r2SCAN + one-dimensional multiphonon theory with HSE06 coupling run on 4H-SiC (P63mc), Ge on Si's site next to interstitial H, on the quasi-cubic site of Si, net spin 0 μB at charge +1 and 1 μB at charge 0, in a metastable form at charge +1 (remark: a lower electronic state was found; one charge is never the lowest (negative U); one vibration describes it poorly; from an extrapolated curve; other routes probably dominate; such values missed their lab check badly, and real capture can be far faster) finished: direct multiphonon capture cross-section at 300 K (electron capture at charge +1) = 5.4e-17 cm²
rev-vdW-DF2 run on CH3C(CH2)NCH–NiSi(010) adsorption system (nickel/silicon surface termination, Miller indices in the b < a < c setting) finished: shortest bond from adsorbate C to surface Si = 1.84 Å, shortest bond from adsorbate C to surface Ni = 2.13 Å, shortest bond from adsorbate N to surface Si = 1.89 Å, longest C-N bond length within the adsorbate = 1.43 Å, longest C-C bond length within the adsorbate = 1.49 Å
HSE06 hybrid DFT run on indium gallium zinc oxide (InGaZnO4) (P2/m), lithium–aluminum defect pair (Li(Zn)–Al(Zn)), Ga and Zn ordered in rows, charge +1, spin 1/2, about C1 symmetry, nucleus: Ga with 5 O at 1.87 to 2.12 Å, 1.92 Å from the atom with the most spin (remark: the isotropic part lacks core polarization) finished: principal ⁶⁹Ga hyperfine value (smallest in size) = -80.3 MHz, principal ⁶⁹Ga hyperfine value (middle in size) = -81.8 MHz, principal ⁶⁹Ga hyperfine value (largest in size) = -84.8 MHz
r2SCAN meta-GGA run on amorphous In-Ga oxide (In:Ga = 2:1), O atom (bonded to 3 In and 1 Ga at 2.07 to 2.26 Å), defect-free, quenched sample 5 (remark: such values missed their lab check; a learned potential made the glass) finished: quadrupole coupling C_Q of ¹⁷O = 2.73 MHz, field-gradient asymmetry η = 0.65
PBEsol on r2SCAN geometries run on IrAl (Pm-3m), rhenium diffusion by exchange with a vacancy, Al-site substitutional–vacancy pair, vacancy also on the Al site (remark: not checked against measurements; an upper bound; activation energies built on it missed their lab check) finished: migration barrier (in all three dimensions) = 2.66 eV, top of the highest hop in which the guest moves (above the lowest guest-vacancy pair) = 1.87 eV
PBEsol ΔSCF on r2SCAN+rVV10 geometries run on (101) face of alpha-cristobalite SiO2 carrying 4.9 hydroxyls per square nanometre as single silanols, Cl atom (in Cl2H2O2W; bonded to W; accepting an H bond from O) of the adsorbed product of the step O-WCl3(OH)* + H2O → O-WCl2(OH)2* + HCl (earlier: WCl5 binds at O-H and loses Cl as HCl, then H2O replaces the grafted group's Cl with OH, releasing HCl), surface coverage 0.61 nm⁻² (remark: its lab check passed, but had no case like this; the product may have lower forms) finished: core-level Cl 2p3/2 binding energy (from the vacuum level of the adsorbate-free surface, calibrated to one measured line) = 204.25 eV
DFT (PBEsol) run on beta-Ga2O3 (C2/m), Cd on Ga's site, octahedral Ga site, charge -1 finished: distance from Cd to O (the nearest O) = 2.15 Å, stretching force constant between Cd and O (the nearest O) = 7.2 eV/Å², distance from Cd to O (the 2nd to 3rd nearest O) = 2.19 Å, stretching force constant between Cd and O (the 2nd to 3rd nearest O) = 6.2 eV/Å², distance from Cd to O (the 4th nearest O) = 2.27 Å, stretching force constant between Cd and O (the 4th nearest O) = 4.1 eV/Å²
rev-vdW-DF2 run on Ni(CH2CHCH2)_ads → Ni_ads + CH2CHCH2_ads on nickel (111) (remark: this method puts whole depositions too far uphill) finished: reaction energy (each species adsorbed separately) = 0.11 eV